Calculated properties

- Y$_{4}$AsBi$_{3}$ in #65: LDA ΔE$_{f}$ -1.2 eV atom⁻¹
- PtNiCuAl3 in P4mm: HSE06 ΔE$_{f}$ -0.7 eV atom⁻¹
- Mn$_{3}$CoFe$_{2}$ in #10: LDA (remark: not the ground state; doubtful) ΔE$_{f}$ -0.1 eV atom⁻¹
- Hf4ZnSnO2 in P-6m2: SevenNet-l3i5 (machine-learned potential) ΔE$_{f}$ -1.3 eV atom⁻¹
- BeCaAsH in #156: PBEsol+D3(BJ) ΔE$_{f}$ -0.8 eV atom⁻¹
- TaTiC in #160: LDA ΔE$_{f}$ -0.6 eV atom⁻¹
- SnRh$_{3}$ in #194: GGA-PBEsol ΔE$_{f}$ -0.3 eV atom⁻¹
- LiHTe in #11: GGA-PBEsol ΔE$_{f}$ -0.3 eV atom⁻¹
- Pd3Si2 in P-3m1: PET-OMAD-S (machine-learned potential) ΔE$_{f}$ -0.5 eV atom⁻¹
- PtSnMo$_{6}$ in #200: rSCAN (remark: doubtful: it includes the strain energy of another functional's geometry) ΔE$_{f}$ 0.0 eV atom⁻¹
- MgZnS2 in I-42d: PET-OMat-S (machine-learned potential) ΔE$_{f}$ -1.1 eV atom⁻¹
- ordered WTe$_{1.5}$Se$_{0.5}$ in #8: rVV10 ΔE$_{f}$ -0.1 eV atom⁻¹
- Mo$_{3}$TaC$_{2}$N$_{2}$ in #156: PET-OMAD-S (machine-learned potential) ΔE$_{f}$ -0.4 eV atom⁻¹
- Sc4Pd3PtZn2 in Cm: GGA-PBEsol ΔE$_{f}$ -0.8 eV atom⁻¹
- Al$_{3}$NiPtRh in #156: HSE06 (remark: doubtful: it includes the strain energy of another functional's geometry) ΔE$_{f}$ -1.0 eV atom⁻¹
- Bi$_{2}$SrBaO$_{2}$Se$_{3}$ in #8: SevenNet-l3i5 (machine-learned potential) ΔE$_{f}$ -1.5 eV atom⁻¹